Calculated properties

With LDA, we obtain for monoclinic Sn4Ge2SeS5 (space group Cm, no. 8) (remark: doubtful: it includes the strain energy of another functional's geometry) a ΔH_mix relative to Sn2GeSe3 (P3m1) and Sn2GeS3 (P3m1) of 1.871 meV/atom.